PET-OMat-S (machine-learned potential) run on Au2GdPb (#225) finished: enthalpy of formation = -0.6 eV/atom